Simulation summary

LaPO4 [I41/a], on the lattice of LaAsO4 / PBEsol / total (electronic + ionic) dielectric constant: 25.1; vs expt.: unstrained LaPO4 (P21/c): static permittivity 11.1 (ceramic, microwave frequency)